1. tetragonal AgGaSe<sub>2</sub> (P-4m2, tetragonal): hybrid DFT (HSE06) theoretical E<sub>g</sub> (direct) 0.95 eV; vs measured: AgGaSe2 (chalcopyrite, I-42d): band gap 1.8 eV (298 K)
2. monoclinic Rb<sub>8</sub>Ge<sub>3</sub>S<sub>8</sub> (Cm, monoclinic): r2SCAN+rVV10 formation energy -1.1 eV/atom
3. cubic ordered Ta<sub>0.5</sub>Nb<sub>0.5</sub>Re (Fm-3m, cubic): DFT (r2SCAN) formation energy -0.4 eV/atom
4. tetragonal Ca<sub>3</sub>Mg<sub>5</sub>Pd<sub>2</sub> (P4/mbm, tetragonal): DFT (r2SCAN) mass density 3.08 g/cm³, E<sub>compound</sub> − E<sub>competing</sub> phases 32 meV per atom, cohesive energy E<sub>c</sub> 2.68 eV/atom, N(E<sub>F</sub>) 0.60 per eV per atom